At the DFT-PBEsol level, LuY (No. 187) shows an a of 3.526 Å, a c-axis lattice parameter of 5.473 Å, a density of 7.437 g/cm³, a mean nearest-neighbour (NN) spacing of 3.411 Å and a minimum distance from Lu to any other atom of 3.411 Å.

At the rev-vdW-DF2 level, CrTaTe4 (No. 10) (FM) shows an a of 6.424 Å, a unit-cell parameter b of 3.731 Å, a c-axis lattice parameter of 6.657 Å, a density of 7.737 g/cm³, a mean nearest-neighbour (NN) spacing of 2.726 Å and an interaxial angle β in the conventional cell of 90.10 deg.

At the rev-vdW-DF2 level, LiSn2C4 (Amm2) shows an a of 3.310 Å, a unit-cell parameter b of 5.220 Å, a c-axis lattice parameter of 12.10 Å, a density of 4.645 g/cm³ and a mean nearest-neighbour (NN) spacing of 1.794 Å.

At the DFT-PBE level, O8TiZr3 (No. 38) shows an a of 3.572 Å, a unit-cell parameter b of 7.103 Å, a c-axis lattice parameter of 10.57 Å, a density of 5.568 g/cm³ and a mean nearest-neighbour (NN) spacing of 2.004 Å.

According to DFT-PBE, Co4LaP4Pr (No. 123) has an a of 3.810 Å and a c-axis lattice parameter of 10.87 Å.

At the rev-vdW-DF2 level, GeSb2SeTe3 (No. 160) ((0001) in-plane biaxial strain of +0.8%) shows an a of 4.264 Å, a c-axis lattice parameter of 38.77 Å, a density of 6.348 g/cm³, a mean nearest-neighbour (NN) spacing of 2.958 Å, a smallest first-neighbour distance of selenium of 2.869 Å and a maximum first-shell Se–neighbour separation r_max of 2.869 Å.

According to DFT-PBEsol, MnTe2Zn (No. 166) (+2.4% [0001] uniaxial strain) has an a of 3.852 Å, a c-axis lattice parameter of 20.73 Å, a density of 7.025 g/cm³, a mean nearest-neighbour (NN) spacing of 2.782 Å, a smallest first-neighbour distance of manganese of 2.748 Å and a maximum first-shell Mn–neighbour separation r_max of 2.748 Å.

According to DFT-PBE, CoIn4Lu (No. 10) has an a of 4.411 Å, a unit-cell parameter b of 4.466 Å, a c-axis lattice parameter of 14.06 Å and an interaxial angle β in the conventional cell of 98.60 deg.

At the DFT-PBEsol level, AlAs5Ga4 (No. 82) shows an a of 8.961 Å, a c-axis lattice parameter of 5.667 Å, a density of 4.966 g/cm³ and a mean nearest-neighbour (NN) spacing of 2.453 Å.

At the PBE+D3(BJ) level, PtTe2 (P-3m1) shows an a of 4.052 Å, a c-axis lattice parameter of 5.081 Å, a density of 10.35 g/cm³ and a mean nearest-neighbour (NN) spacing of 2.705 Å. Measurements on it find a = 4.01, c = 5.201 Å (CdI2 type) and a density of 9.8 g/cm³ (CdI2 type, single crystal, slightly Pt-deficient, trace S, hydrostatic weighing).

According to DFT-PBE, Ru2CoNiSi8 (R3m) has an a of 3.831 Å, a c-axis lattice parameter of 39.91 Å, a density of 5.348 g/cm³, a mean nearest-neighbour (NN) spacing of 2.366 Å, a smallest first-neighbour distance of ruthenium of 2.397 Å and a maximum first-shell Ru–neighbour separation r_max of 2.508 Å.

According to DFT-PBEsol, BaCaHf2O6 (No. 123) has an a of 5.813 Å, a c-axis lattice parameter of 4.105 Å, a density of 7.546 g/cm³ and a mean nearest-neighbour (NN) spacing of 2.222 Å.